First-principles data

a (010)-oriented monoclinic Ga6P2As3Sb surface [Cm] (6.0 Å slab) was studied in PBEsol, where its γ_surf equals 0.7 J m-2.
a (11-20)-oriented hexagonal ZrMgSe2 surface [P6_3/mmc] (9.3 Å slab) was studied in LDA (remark: doubtful: it includes the strain energy of another functional's geometry), where its γ_surf equals 1.3 J m-2.
a (110)-oriented tetragonal AlNi2Nb surface [P4/mmm] (13.7 Å slab) was studied in HISS (remark: doubtful: it includes the strain energy of another functional's geometry), where its γ_surf equals 2.2 J m-2.
Within r²SCAN, a (100)-oriented monoclinic Ni7Pd3 surface [C2/m] (12.7 Å slab) is found to have a γ_surf of 2.0 J m-2.
Within MACE-MPA-0 (machine-learned potential), the (010) surface of RbInP [C2/m] (8.3 Å film) is found to have a γ_surf of 0.4 J m-2.
Within PET-OMat-S (machine-learned potential), a (100)-oriented tetragonal Bi2PdLa surface [P4/nmm] (9.3 Å slab) is found to have a γ_surf of 0.6 J m-2.
Within PBEsol, a (110)-oriented tetragonal Sn3CdTe4 surface [P4/mmm] (12.4 Å slab) is found to have a γ_surf of 0.2 J m-2.
a (10-11)-oriented trigonal Ga6Hf10C surface [P-31m] (8.7 Å slab) was studied in HISS (remark: doubtful: it includes the strain energy of another functional's geometry), where its γ_surf equals 2.2 J m-2.
Within r²SCAN, a (100)-oriented tetragonal CuRhScSi2 surface [I-4m2] (5.7 Å slab) is found to have a γ_surf of 1.9 J m-2.
Within PBEsol, a (010)-oriented monoclinic FeTi5N6 surface [C2/m] (13.4 Å slab) (remark: not the ground state) is found to have a γ_surf of 2.9 J m-2.
The (10-11) surface of BaZn2Bi2 [P-3m1] (3.6 Å film) was studied in optPBE-vdW (remark: doubtful: it includes the strain energy of another functional's geometry), where its γ_surf equals 0.4 J m-2.
Within r²SCAN, a (010)-oriented orthorhombic Mg3S2Se surface [Immm] (13.2 Å slab) is found to have a γ_surf of 0.5 J m-2.